First-principles data

formula	case	theory	remark	net Bader charge of the reacting Cu atom at the TS [e]	net Bader charge of the reacting S atom at the TS [e]	net Bader charge of the reacting Ta atom at the TS [e]	net Bader charge of the reacting N atom at the TS [e]
bare Cu(111) slab	reaction [C4H9S]* + Ta(NtBu)(NMe2)3 → NMe2* + [C4H9S]Ta(NtBu)(NMe2)2* (Ta(NtBu)(NMe2)3 = (tert-butylimido)tris(dimethylamido)tantalum) at a full inhibitor layer of butanethiol (bound by BuSH → C4H9S* + ½ H2; 6.1 per nm²), less one molecule per cell,, supercell area of 1.48 nm²	r2SCAN+rVV10	a surface atom is drawn up, over an unknown barrier; an inhibitor lifts off the surface, over an unknown barrier; an unconfirmed saddle; includes a rearrangement of the surface	0.43	-0.52	2.38	-1.16